DFT results

* 1T-titanium disulfide, +2% uniaxial strain along [11-20]: HSE06+D3(BJ) lowest q = 0 optical phonon frequency ν_opt (minus sign if imaginary) 147.7 cm-1
* AlRhRu (space group Cmcm), on the lattice of RuCoAl: DFT-HSE06 density of states within about 0.2 eV of the Fermi energy 0.551 states/eV per atom
* AlCaAs (space group I4/mmm): PET-OMAD-S (machine-learned potential) (remark: doubtful: the cell is unstable against strain in DFT) Hill-averaged shear modulus G_H 34.96 GPa, Hill Young's modulus E_H 86.54 GPa, stiffness matrix element C11 111.0 GPa, stiffness matrix element C12 50.36 GPa, stiffness matrix element C13 16.04 GPa, stiffness matrix element C33 111.2 GPa
* Bi6Cd4O13 (space group Amm2), on the lattice of Ca4Bi6O13: DFT-PBEsol static relative permittivity 28.4
* Cd2BaO3 (space group P-3m1): optPBE-vdW (remark: doubtful) harmonic average of the effective mass of holes over crystal directions 1.127 m_0
* Ti2AuNiAl2 (space group P-6m2): HISS theoretical VBM–CBM gap 0.00 eV
* InAl4PAs4 (space group R3m), +2% biaxial strain in the (0001) plane: DFT-PBEsol strain energy E_s 8.477 meV/atom, average in-plane normal stress (+ tensile, − compressive) 2.845 GPa
* Al2Ag3Cu3 (space group P-62m): PET-OMAD-S (machine-learned potential) average volume per atom 14.3 Å3/atom
* IrV2Ti2 (space group I4/mmm): LAK ΔE_f -0.50 eV/atom
* CoFe2Si (space group I-4m2): SOGGA11 density of states within about 0.4 eV of the Fermi energy 0.709 states/eV per atom, degree of spin polarisation around E_F 0.96 %, highest spin moment of any atom 2.627 μB
* Ga3AgBa (space group I4mm), +2.4% biaxial strain in the (001) plane, other dimensions held: DFT-HSE06 lowest q = 0 optical phonon frequency ν_opt (minus sign if imaginary) 62.54 cm-1
* CdSiO3 (space group R-3): DFT-r2SCAN (remark: without LO-TO splitting) ω_max(Γ) 789 cm-1
* SrAgF4 (space group I4/mcm), on the lattice of CaAgF4: DFT-r2SCAN (remark: without LO-TO splitting) ω_max(Γ) 479 cm-1
* CaLi4N2 (space group I41/amd): DFT-PBEsol K_0 62 GPa
* AlLi2F5 (space group P4/mmm): DFT (LDA) lowest q = 0 optical phonon frequency ν_opt (minus sign if imaginary) -257.7 cm-1
* cubic calcium ferrate(IV), on the lattice of SrFeO3: HSE12 lowest q = 0 optical phonon frequency ν_opt (minus sign if imaginary) 54.82 cm-1